Computed values

ZrPdIn5 (P4/mmm) by r²SCAN -> density of states N(E) averaged over approximately E<sub>F</sub> ± 0.4 eV 0.441 states/eV per atom
tetragonal Cu<sub>2</sub>BaSb<sub>2</sub> (P4/nmm, No. 129) by PET-MAD-S 1.6 (machine-learned potential) -> atomic volume 23.5 Å³ per atom
monoclinic Pt<sub>2</sub>V<sub>2</sub>S<sub>3</sub>Se<sub>5</sub> (Cm, No. 8) by r²SCAN+D3(BJ) -> largest atomic spin magnetic moment 1.188 μ_B
orthorhombic germanium difluoride (GeF<sub>2</sub>) (P2<sub>1</sub>2<sub>1</sub>2<sub>1</sub>, No. 19), Bi<sub>Ge</sub> center, 1 of 8 replaced by BEEF-vdW -> total spin moment per cell 1 μ_B, largest atomic spin magnetic moment 0.462 μ_B
tetragonal Cr<sub>2</sub>SnTe<sub>4</sub> (I4<sub>1</sub>/amd, No. 141), neutral Vac<sub>Sn</sub> center, 28 atoms/cell by r²SCAN+rVV10 -> total spin moment per cell 24.08 μ_B, largest atomic spin magnetic moment 3.464 μ_B
YNiGa (Pnma), (010) surface, 6.4 Å film by HSE12 (remark: doubtful: it includes the strain energy of another functional's geometry) -> surface energy 1.50 J m⁻²
hP12-tungsten diboride (P6<sub>3</sub>/mmc, No. 194) by r²SCAN+SOC -> density of states N(E) averaged over approximately E<sub>F</sub> ± 0.4 eV 0.256 states/eV per atom
tetragonal Ba<sub>3</sub>O<sub>2</sub> (I4<sub>1</sub>md, No. 109), (110)-oriented surface, t<sub>film</sub> = 10.9 Å by GGA-PBEsol -> surface energy 0.25 J m⁻²
Cu2CdSnTe4 (I-42m), Zn substituting for Cd, 1 in 4 by SCAN+rVV10 (remark: doubtful: it includes the strain energy of another functional's geometry) -> substitution energy 0.05 eV
ZnSiO3 (Pnma), (001) surface, 9.6 Å film by HSE -> calculated VBM–CBM gap 4.45 eV
orthorhombic Y<sub>2</sub>S<sub>2</sub>Se (Immm, No. 71) by GGA-PBEsol (remark: without LO-TO splitting) -> highest Γ-point phonon frequency 305 cm^-1
triclinic Na<sub>2</sub>H<sub>4</sub>NiSe<sub>2</sub>O<sub>10</sub> (P-1, No. 2), Te<sub>Se</sub> center, 1 of 4 replaced by PBEsol+DMFT -> maximum PM-phase persistent d-shell moment 1.881 μ_B, largest instantaneous d-shell magnetic moment 1.913 μ_B
tetragonal FeHf<sub>4</sub> (I4/m, No. 87) by MGGAC -> calculated VBM–CBM gap 0.00 eV
triclinic Sn<sub>2</sub>Zn<sub>2</sub>AgCu<sub>3</sub>S<sub>8</sub> (P1, No. 1) by PET-OMat-S (machine-learned potential) -> K<sub>0</sub> 61 GPa
PtSrAs, (11-20) thin film, ≈11-Å-thick layer with the outermost Sr substituted by Ba, indices in the ordered crystal's lattice basis by MS1 -> vacuum work function 3.20 eV
cubic Ru<sub>2</sub>GeSi (Fm-3m, No. 225), neutral Vac<sub>Si</sub> center, 32 atoms/cell by r²SCAN -> density of states N(E) averaged over approximately E<sub>F</sub> ± 0.4 eV 0.286 states/eV per atom